Calculated properties

formula, space group, system, method, remark, result, lab value
Mn3Ru3In2C2, Pmmm, -, DFT-PBEsol, not the ground state, spin polarisation in the vicinity of the Fermi level -27.31 %; maximum atom-resolved spin moment 2.283 μ_B; total energy with respect to the P-4m2-ordered phase -10.34 meV atom⁻¹, -
NbV₂O₆, P-3m1, constrained to the NbZr₂O₆ lattice, r2SCAN+D3(BJ)-ATM, -, spin polarisation in the vicinity of the Fermi level 100 %; maximum atom-resolved spin moment 1.350 μ_B, -
Ti₄Co₇Al₆, Im-3m, -, DFT-PBE, doubtful, spin polarisation in the vicinity of the Fermi level -24.81 %, -
cubic perovskite BaRuO3, Pm-3m, -, DFT-PBE, -, spin polarisation in the vicinity of the Fermi level -0.37 %, -
MgCoTe₂, P-4m2, -, DFT-PBEsol, not the ground state; doubtful, spin polarisation in the vicinity of the Fermi level -23.73 %; maximum atom-resolved spin moment 0.983 μ_B, -
cubic cobalt zirconium hexafluoride, -, -, DFT (LDA), -, spin polarisation in the vicinity of the Fermi level -100 %; maximum atom-resolved spin moment 2.666 μ_B, -
cubic nickelous oxide, -, "+2.4% equibiaxial strain in (001), other strain components zero", WC, not the ground state, spin polarisation in the vicinity of the Fermi level 3.61 %, -
VSe₂ (vanadium(IV) selenide), -, ultrathin sheet, DFT-r2SCAN, -, spin polarisation in the vicinity of the Fermi level 81.89 %; mean in-plane stiffness (2D Young's modulus) 20.15 N/m, -
MoCo2, Fd-3m, on the lattice of TiCo2, DFT-PBE, doubtful, spin polarisation in the vicinity of the Fermi level -39.37 %; maximum atom-resolved spin moment 0.891 μ_B, -
CoFe, Pm-3m, -, DFT-PBEsol, -, spin polarisation in the vicinity of the Fermi level -64.67 %; maximum atom-resolved spin moment 2.683 μ_B, "ordered moment 2.9 μB (for Fe, ordered alloy, neutron diffraction and magnetometer)"
Fe2SeTe, P-3m1, -, DFT-PBEsol, -, spin polarisation in the vicinity of the Fermi level -40.02 %; maximum atom-resolved spin moment 2.741 μ_B, -
Ti2RuFeO6, R3, -, DFT-PBE, -, spin polarisation in the vicinity of the Fermi level -97.36 %; maximum atom-resolved spin moment 3.509 μ_B, -